InGaAsSb in R3m was studied in PET-OMAD-S (machine-learned potential), where its volume equals 28.6 Å³ per atom. Within r2SCAN+rVV10, the (010) marcasite-type iron diphosphide surface in Pnnm, orthorhombic (8.5 Å thin film) (remark: doubtful) is found to have a work function of 5.36 eV.